Simulation summary

| crystal | space group | system | theory | remark | result | measured |
|---|---|---|---|---|---|---|
| B11 ZrAg | P4/nmm | (100) surface, 3.4 Å film | DFT-LDA | - | density of states within about 0.2 eV of the Fermi level 1.164 states/eV per atom | - |
| ordered Zr<sub>0.25</sub>Ti<sub>0.75</sub>Si<sub>2</sub> | Amm2 | - | DFT (PBEsol) | - | lattice constant a 7.161 Å; lattice constant b 3.563 Å; lattice constant c 13.69 Å | - |
| orthorhombic nickel monogermanide(010) slab | Pnma | 3.5 Å slab | PET-OMat-S (machine-learned potential) | - | surface energy 1.09 J/m2 | - |
| hcp rhenium(11-20) slab | - | 8.3 Å slab | MACE-MPA-0 (machine-learned potential) | - | surface energy 3.23 J/m2 | - |
| B2 PtAl | Pm-3m | - | DFT (PBE) | - | formation energy -0.91 eV/atom | PtAl (P213): formation enthalpy -47.95 kcal/mol (298 K) |
| Li<sub>4</sub>Si<sub>3</sub>GeO<sub>10</sub> | P1 | - | rigid-ion Morse (force field) | - | bulk modulus 73 GPa | - |
| platinum arsenide (PtAs) | P6<sub>3</sub>/mmc | - | r²SCAN+rVV10 | - | density of states within about 0.4 eV of the Fermi level 0.472 states/eV per atom | - |
| Nb (columbium) | Im-3m | (111) surface plane, 6.6 Å slab | DFT-LDA | - | surface energy 2.75 J/m2 | Nb (Im-3m): mean surface energy 2.1 J/m² (high temperature, near melting point) |
| O3-type sodium ferrite(11-20) slab | - | 7.6 Å slab | DFT (PBE) | not the ground state | surface energy 0.59 J/m2 | - |
| ordered PtGe<sub>0.5</sub>Si<sub>0.5</sub>(110) slab | P4mm | 7.3 Å slab | DFT (PBEsol) | - | surface energy 0.87 J/m2 | - |
| NbTaAsP(100) slab | Imm2 | 8.4 Å slab | DFT (PBE) | - | mean distance to the nearest neighbour 2.503 Å; distance between the film's outermost nuclei 7.064 Å; shortest distance between two atoms 2.365 Å | - |
| wurtzite indium monoantimonide(10-10) slab | - | 15.7 Å slab | SevenNet-l3i5+D3(BJ) (machine-learned potential) | - | surface energy 0.45 J/m2 | - |